| crystal | functional | W<sub>sep</sub> [J/m2] | minimum distance across the interface d<sub>min</sub> [angstrom] | dipole potential step across the interface [eV] |
|---|---|---|---|---|
| film of CdTe(111)B on cubic HfO<sub>2</sub>(111) | r²SCAN+rVV10 | 0.453 | 2.15 | -0.150 |